freestanding AlN thin film with (100) surfaces and 8 cation layers derived from the Fm-3m rocksalt structure, 2×2 supercell, 3 H₂O adsorbed on each surface per 32 Å² cell by r2SCAN+rVV10 (remark: not checked against measurements) → E_parent − E_wurtzite, wurtzite being P63mc 289.1 meV per cation